4H-CSi (space group No. 186), nearest-neighbor Ga_Si–Si_C pair, 4H polytype, charge 0, spin 1/2, on the hexagonal site of Si and the quasi-cubic site of C, about Cs symmetry, nucleus: C with 4 Si at 1.87 to 1.89 Å, 3.1 Å from the atom with the most spin by HSE06 hybrid DFT -> principal ¹³C hyperfine value (smallest in size) 5.26 MHz, principal ¹³C hyperfine value (middle in size) 5.48 MHz, principal ¹³C hyperfine value (largest in size) 13.8 MHz, core-polarization part of the isotropic ¹³C hyperfine coupling -2.91 MHz
C (space group Fd-3m), O on C's site next to Sn on C's site, charge +1, spin 1/2, about Cs symmetry, nucleus: C with 4 C at 1.53 to 1.55 Å, 2.35 Å from the atom with the most spin by HSE06 hybrid DFT -> principal ¹³C hyperfine value (smallest in size) 18.4 MHz, principal ¹³C hyperfine value (middle in size) 19.0 MHz, principal ¹³C hyperfine value (largest in size) 28.0 MHz, core-polarization part of the isotropic ¹³C hyperfine coupling -2.59 MHz